{"formula": "rhombohedral PbGa4Si", "sg": "R3m", "case": "tin-for-gallium substitution (site 3 of 4), 25% Sn", "xc": "LDA", "DOS within ~0.4 eV of E_F [states/eV per atom]": 0.447}
{"formula": "MnFe2CoNi2", "sg": "P2/m", "xc": "PET-OMat-S (machine-learned potential)", "wavenumber of the lowest-lying optical phonon at the Brillouin zone centre (negative if imaginary) [1/cm]": 78.29}
{"formula": "CuPt-ordered GaInP2", "case": "silicon-for-phosphorus substitution (next to 3 Ga and 1 In), 1 in 14", "xc": "GGA-PBE", "lattice constant a [angstrom]": 4.047, "lattice constant c [angstrom]": 20.06, "mean distance between the dopant and its 4 nearest neighbours [angstrom]": 2.475, "atomic volume change ΔΩ/Ω_0 [%]": 0.388}
{"formula": "orthorhombic SnSiGe2(100) slab", "sg": "Pmn21", "case": "6.2 Å film, hydrogen-capped", "xc": "r²SCAN", "IP [eV]": 4.8}
{"formula": "orthorhombic InGaZnO4 (IGZO)", "sg": "Imma", "case": "neutral oxygen vacancy (next to 1 Ga, 2 In and 1 Zn), 28-atom cell, from the pure elements", "xc": "GGA-PBEsol", "energy of formation [eV]": 4.2}
{"formula": "trigonal SnLi2N2(10-11) slab", "sg": "P-3m1", "case": "10.0 Å film", "xc": "HSE06@PBE", "electron affinity (EA) [eV]": 2.1}
{"formula": "WSSe", "case": "neutral sulfur vacancy in a sheet, 36-atom cell", "xc": "GGA-PBE", "calculated largest gap near E_F [eV]": 1.196, "calculated highest occupied to lowest unoccupied eigenvalue gap [eV]": 1.196}
{"formula": "NaIn3", "sg": "Fm-3m", "xc": "PET-OMat-S (machine-learned potential)", "E_form [eV/atom]": -0.1}